With one-shot HSE06 on r2SCAN+rVV10 orbitals and geometries, we obtain for an unsupported (-111) nanosheet comprising 6 cationic layers of m-ZrO2 (P21/c) (Zr-site Gd doping in the second metal layer, 2 Gd and 1 vacant O site per 44 Å² of film, uncapped) (remark: not checked against measurements; includes a move of the O vacancy to the surface) a solution energy (taking up bixbyite Gd2O3 and giving off monoclinic ZrO2) of 0.166 eV per Gd.

With PBE0-D3(BJ)/SMD//B3LYP-D4, we obtain for the aqueous-phase reaction of OH⁻ with SiH2(SiH3)-SiH3 (Si cluster model) that breaks the Si-Si bond (1 M etchant, 2 more waters treated explicitly, associative channel) (remark: this method missed its lab check) a Gibbs energy barrier at 25 °C (largest rise from the reactants or any minimum reached first) of 42.7 kJ/mol and a log10 of the Eyring rate per bond in s⁻¹ (25 °C, 1 mol/L of etchant) of 5.3.

With DD-PBE0 on HSE06 geometries, we obtain for Cd on Ga's site next to a vacancy of N in wurtzite GaN (P63mc) (charge +1, spin 1/2, about Cs symmetry, nucleus: Ga with 4 N at 1.93 to 1.99 Å, 5.16 Å from the atom with the most spin) (remark: this charge is never the stable one; rough, as it's sensitive to the k-mesh; the isotropic part lacks core polarization) an isotropic ⁶⁹Ga hyperfine coupling a of 23.6 MHz and an axial ⁶⁹Ga hyperfine coupling b (A∥ = a + 2b) of 1.54 MHz.

Calculations on Os on Si's site in NiSi (Pnma) with r²SCAN (remark: not checked against measurements) yield a solution energy (against bulk Os and bulk Si) of 3.15 eV.

Calculations on Ga on Al's site next to interstitial H in α-Al2O3 (R-3c) (net spin 0 μB at charge +1 and 1 μB at charge 0, in a metastable form at charge 0) with HISS (remark: one charge is never the lowest (negative U); such values missed their lab check) yield a relaxation energy (charge +1, from the geometry of charge 0) of 2.09 eV, a Huang Rhys factor (charge +1, from the geometry of charge 0) of 35, an effective phonon energy (charge +1, along the +1/0 configuration coordinate) of 55 meV, an effective phonon energy (charge 0, along the +1/0 configuration coordinate) of 51 meV and an emission width at 0 K (hole capture at charge 0) of 0.78 eV.

Calculations on the reaction SiH3Cl* → SiH2Cl* + H* on Ni-terminated δ-Ni2Si(100) (axes b < a < c) precovered with 5.7 Cl per nm² (1.05 nm² cell) with rev-vdW-DF2 (remark: this method missed its lab check on clean surfaces' barriers; the barrier may be too high, as the path starts above the reactants' lowest state) yield a reverse activation barrier from the separately adsorbed products of 0.60 eV, an energy of the transition state relative to the gas-phase reactant of -1.05 eV and an energy of the transition state less that on the clean surface, both relative to the gas of 0.76 eV.

With r²SCAN, we obtain for antimony diffusion via vacancies in hexagonal NbB2 (P6/mmm) (substituting for Nb, as a complex with a vacant Nb site) (remark: this method missed its lab check; the ideal crystal is unstable in this method) an activation energy of diffusion at a fixed vacancy concentration of 4.58 eV.

With r²SCAN, we obtain for an O atom (bonded to 2 In and 2 Ga; 3.88 Å from the defect) at an O vacancy (charge 0; the missing O was bonded to 3 In; nearest metals In at 1.6 Å, In at 1.9 Å, In at 2.3 Å, In at 3.3 Å and In at 3.5 Å) in amorphous In-Ga mixed oxide with a molar In-to-Ga ratio of 2:1 (remark: not checked against measurements; a learned potential made the glass; with the core hole its sign may differ) an initial-state O 1s binding-energy shift (relative to its element's mean in the defect-free film) of 0.88 eV and an initial-state O 1s binding-energy shift (relative to the same atom without the defect) of 0.02 eV.

Calculations on an ordered monolayer of the thiol C6HF5S (R-SH → RS* + ½ H2, R = pentafluorophenyl) on bare Ag(111) (3.47 molecules per nm², 2 per cell) with BEEF-vdW on rev-vdW-DF2 geometries (remark: this kind of calculation missed its lab check; without the metal adatoms that real thiolates bind; such changes were mostly too negative) yield a change in work function on coating of 1.15 eV.

Calculations on the O atom (of those within 4 Å) whose 1s level changes most at an O vacancy (charge +2) in amorphous In-Ga mixed oxide with a molar In-to-Ga ratio of 3:1 with r2SCAN with a full core hole (remark: such values missed their lab check; a learned potential made the glass; some sites aren't minima in HSE06; some sites include a lasting rearrangement of the glass) yield a scatter (1σ) of the centroid of the O K-edge absorption (over 35 sites) of 0.29 eV, a centroid of the O K-edge absorption (over 528 to 548 eV, with 1 eV broadening, calibrated to ZnO's measured peak, mean over the 7 sites where it's bonded to 2 In and 1 Ga) of 538.51 eV, a centroid of the O K-edge absorption (over 528 to 548 eV, with 1 eV broadening, calibrated to ZnO's measured peak, mean over the 6 sites where it's bonded to 2 In and 2 Ga) of 538.47 eV, a centroid of the O K-edge absorption (over 528 to 548 eV, with 1 eV broadening, calibrated to ZnO's measured peak, mean over the 6 sites where it's bonded to 3 In) of 538.30 eV, a centroid of the O K-edge absorption (over 528 to 548 eV, with 1 eV broadening, calibrated to ZnO's measured peak, mean over the 6 sites where it's bonded to 3 In and 1 Ga) of 538.25 eV and a centroid of the O K-edge absorption (over 528 to 548 eV, with 1 eV broadening, calibrated to ZnO's measured peak, mean over the 8 sites where it's bonded to 4 In) of 538.06 eV.

With PBEsol on r2SCAN+rVV10 geometries, we obtain for an unsupported (111) nanosheet comprising 6 cationic layers of m-Hf0.5Zr0.5O2 (P21/c) (Hf and Zr in alternate planes, bare, doped with 1 Ge for Hf per 49 Å² cell, dopants in the second cation layer) (remark: the same calculation in r2SCAN+rVV10 missed its lab check) a segregation energy from the film's middle (negative if favorable) of -0.396 eV per Ge.

With rev-vdW-DF2, we obtain for the band of the bend of OH bonded to Ti (mixed with the torsion of OH bonded to Ti; the highest in wavenumber of 4 such; 2 modes per cell) on hydroxylated anatase TiO2(001), with 4.7 terminal OH per nm² (1.3 nm² cell) (remark: such values missed their lab check in r2SCAN+rVV10; the real surface's full reconstruction is left out) a harmonic wavenumber (intensity-weighted mean) of 984 cm-1.

Calculations on the reaction O-H* + O-Ta(NMe2)4* → (O)2Ta(NMe2)3* + HNMe2 (later ligand exchange; following O-H* + Ta(NMe2)5 → O-Ta(NMe2)4* + HNMe2; the grafted Ta is bonded to two O of the surface) on hydroxylated monoclinic ZrO2(001), with 7.5 bridging OH per nm² (1.07 nm² cell) with r2SCAN+rVV10 (remark: not checked against measurements; other bonds change too) yield a reaction energy (to the separated products) of 0.24 eV and a desorption energy of the gaseous product of 0.65 eV.

With PBEsol on r2SCAN+rVV10 geometries, we obtain for a shorted metal/AlN/metal structure ((0001)-oriented wurtzite film, Ru(0001) electrodes) (8 cation planes thick, hcp Ru strained to fit the film, abrupt single-domain model, with 1/3 N added for each outermost cation at its top interface) (remark: not checked against measurements) a difference between the polarities in the two interfaces' mean electron barrier (polarized up minus down) of 0.17 eV and an energy difference between the polarities (polarized up minus down) of -1.01 J/m².

With r2SCAN+rVV10, we obtain for the removal of one surface atom as Ru(g) on clean Ru(10-10) surface after uptake of 1.1 Cl atoms/nm² (0.92 nm² supercell) (remark: not checked against measurements; an upper bound; its electronic state is in doubt; r2SCAN+rVV10's magnetism here may be an artefact) a removal energy (at the easiest site found, with any ligands taken from the surface) of 7.96 eV.

With harmonic transition-state theory on RPBE//rev-vdW-DF2, we obtain for the reaction Ir(C2H4)2(Cp)* → Ir(cyclo[CCHCHCHCH])(C2H4)2* + H* on Ir(211) (remark: the barrier may be far too high, as the path may not begin at the reactant's lowest pose; it probably has a faster way to split) a log10 of the reaction probability per collision from the gas (300 °C) of 0.0.

Calculations on the gas-phase dissociation BMe2(NC4H8) → BMe(NC4H8) + CH3 (ligand: pyrrolidino) with CCSD(T)//ωB97X-D3(BJ) (remark: not checked against measurements) yield a bond dissociation energy at 0 K of 4.39 eV.

With r²SCAN, we obtain for an O atom (bonded to 3 Ga; 2.75 Å from the defect) at interstitial H (charge +1; as a hydroxyl; nearest metals Ga at 2.4 Å, Ga at 2.4 Å, Ga at 2.5 Å, Ga at 2.5 Å and Ga at 2.6 Å) in amorphous Ga2O3 (remark: such values missed their lab check; a learned potential made the glass) a quadrupole coupling C_Q of ¹⁷O of 5.40 MHz and a field-gradient asymmetry η of 0.51.

With r²SCAN, we obtain for a single Mo interstitial in low-density amorphous SiO2 (for q = +2, averaged over cells with only the lowest-energy site of each counted) (remark: this method missed its lab check; the glass is a bond-switching model) a distance from Mo to its nearest atom of 2.17 Å.

Calculations on the complex of WCl4 with GeH3Cl produced in the gas-phase abstraction reaction between WCl5 and GeH3 (spin multiplicity 3) with PW6B95-D3(BJ)//ωB97X-D3(BJ) (remark: not checked against measurements; strong spin-orbit coupling is left out) yield an enthalpy at 298 K relative to the separated reactants of -184.0 kJ/mol.

With HSE06, we obtain for a missing oxygen atom in rhombohedral AlLaO3 (R-3c) (N↑ − N↓ equivalent to 0 μB at q = +2 and 1 μB at q = +1) (remark: such values missed their lab check) a relaxation energy (charge +2, from the geometry of charge +1) of 1.20 eV, a Huang Rhys factor (charge +2, from the geometry of charge +1) of 35, an effective phonon energy (charge +2, along the +2/+1 configuration coordinate) of 28 meV, a relaxation energy (charge +1, from the geometry of charge +2) of 1.24 eV, a Huang Rhys factor (charge +1, from the geometry of charge +2) of 35 and an effective phonon energy (charge +1, along the +2/+1 configuration coordinate) of 29 meV.

With HSE06-D3(BJ)//r2SCAN+rVV10, we obtain for the etch step (*N)2(*NH)SiF + HF(g) + H2O(g) → (*N)2SiF2 + *NH2 + H2O(g) (HF breaking the Si-N back bond (to *NH), with H2O as the proton's relay) on amorphous Si3N4 slab bearing 4.3 NH2 and 4.3 NH per square nanometer of surface (fourfold-coordinated Si, initially 1.61 Å from F and 1.70/1.78/1.82 Å from its N neighbors, 1.70 Å bond dissociates, 1.16 nm² simulation cell) (remark: not checked against measurements; its edge-sharing tetrahedra may be unusually reactive; one patch of a glass that a learned potential made; one site of one small amorphous model; the surface is metastable, as it has a lower form) a reaction energy (from the separated reactants to the separated products) of 1.23 eV.

Calculations on an N atom (bonded to 2 C and Sn; one of 3 alike) of intact adsorbed Sn(NMe2)4 on α-cristobalite SiO2(101) with 4.9 F per nm² (coverage 0.61 per nm²) with HSE06 ΔSCF on r2SCAN+rVV10 geometries (remark: not checked against measurements) yield a core-level N 1s binding-energy shift (relative to N bonded to 2 C and Sn in gaseous Sn(NMe2)4) of 0.83 eV.

Calculations on an ordered monolayer of the carboxylic acid C9H18O2 (R-COOH → RCOO* + H*, R = octyl, H* on a surface anion) on bare AlN(10-10) (3.24 molecules per nm², 1 per cell) with r2SCAN+rVV10 on rev-vdW-DF2 geometries (remark: this kind of calculation missed its lab check; such changes were mostly too negative) yield a change in work function on coating (the step in the vacuum level, with no band bending) of -1.56 eV.